When FeCoSi2 (Fm-3m) is calculated with DFT-r2SCAN, the calculated density is 6.86 g cm⁻³, the formation energy with respect to competing phases is 105 meV atom⁻¹, the E$_{coh}$ is 4.97 eV atom⁻¹ and the Fermi-level density of states is 0.33 per eV per atom.

We ran r2SCAN+rVV10 on Pd$_4$Au$_3$Bi (I4/mmm, No. 139) and found that its net magnetic moment μ is 0.00 μB per atom.

When the (0001) surface of CdScO2 (R-3m) is calculated with DFT-r2SCAN, the WF is 4.74 eV.

When Ag$_{11}$Cd$_6$HfSn$_5$MoTe$_{12}$Se$_{12}$ (P1, No. 1) is calculated with r2SCAN+rVV10 (remark: the magnetic order is undecided), the site magnetic moment (max.) is 0.65 μB, the magnetization is 0.01 T and the E(lowest non-FM order) − E(FM) is 0.0 meV per magnetic atom.

When LiGdAg3Ir3(SO4)8 (P-1) is calculated with DFT-r2SCAN (remark: the magnetic order is undecided), the net magnetic moment μ is 0.15 μB per atom.

When Y$_2$Te$_2$S (R-3m, No. 166) is calculated with rev-vdW-DF2, the calculated density is 5.19 g cm⁻³ and the formation energy with respect to competing phases is 123 meV atom⁻¹.

When Pb2HfO4 (P42/mbc) is calculated with DFT-HSE06, the calculated smallest valence-to-conduction band separation at the same k-point is 3.32 eV and the calculated band gap with SOC is 3.13 eV.

We ran DFT-HSE06 on CsCuMgTe$_2$ (I-4m2, No. 119) and found that its calculated energy band gap is 2.76 eV.